First-principles data

orthorhombic CsInNbTe4Tl [No. 23] by r2SCAN meta-GGA => volume 40.0 Å³/atom
tetragonal CoLaSn5 [No. 123] by HSE06 hybrid DFT => formation energy -0.21 eV/atom
rhombohedral LiScSe2 [No. 166] by LAK => calculated smallest direct gap 2.486 eV
Ti2V3Mn [R-3m] by HSE06 hybrid DFT => minimum optical phonon frequency ω_min at the Γ point (imaginary modes negative) 176.9 cm^-1
Si4GeSn3 [Cm], -2% uniaxial strain along [100] by r2SCAN meta-GGA => volume 25.3 Å³/atom
BeZnSe2 [R-3m] by DFT (PBEsol) => minimum optical phonon frequency ω_min at the Γ point (imaginary modes negative) -54.44 cm^-1
Zn2Cd2SSe2Te [Amm2] by PBEsol+D3 (remark: doubtful: it includes the strain energy of another functional's geometry) => formation energy -0.48 eV/atom
cubic BaF6Fr2Sr [No. 225], biaxially strained by -2% in the (111) plane by PET-MAD-S 1.6 (machine-learned potential) => volume 24.0 Å³/atom